InGaZnO4 with an amorphous structure, reaction Ga-O + NH3 → Ga-NH2 + H-O of one molecule with one Ga-O bond, at one 1.85 Å bond picked for a low product, with the attacked Ga bonded to 5 O, and the leaving O to 1 Ga and 2 In at angles of 97° and 150° to the bond, with the molecule beside it, before it reacts; r2SCAN+rVV10 (remark: a learned potential made the glass; other bonds change too); r(Ga_attacked–O_leaving): 1.85 Å; Ga–N distance (attacked atom to the molecule's N): 3.09 Å; N(molecule)–H(transferred) distance: 1.02 Å; distance between the leaving O and the transferred H: 4.80 Å